Calculated properties

1. thermal ALD of Rh on Rh(211) from Rh(hfac)(CO)2, then H2O, doses: 10 Pa for 2 s then 100 Pa for 10 s, with 5 s purges, hfac: hexafluoroacetylacetonate: a mean-field microkinetic model on RPBE//rev-vdW-DF2 (worse than guessing on published processes) (remark: this model missed its lab check; every site acts as a step edge in the model; the precursor already loosens a ligand as it lands; the model has no sink for the precursor's carbon, so any that stays limits growth; no sign that the precursor is stable) maximum ALD window temperature in a 50–400 °C scan 400 °C
2. Ru deposition on an Ru(10-15) substrate by thermal ALD with sequential exposures to Ru(MeNC(Me)NMe)2(CO)2 and O3, doses: 10 Pa for 2 s then 100 Pa for 10 s, with 5 s purges, Me-amd: N,N'-dimethylacetamidinate: a mean-field microkinetic model on optB88-vdW//rev-vdW-DF2 (worse than guessing on published processes) (remark: this model missed its lab check; every site acts as a step edge in the model; the precursor already loosens a ligand as it lands; the model has no sink for the precursor's carbon, so any that stays limits growth; no sign that the precursor is stable; saturation is unsure, as dense layers rebuild the surface; near this end, growth that counts as self-limited may still rise with the dose) maximum ALD window temperature in a 50–400 °C scan 400 °C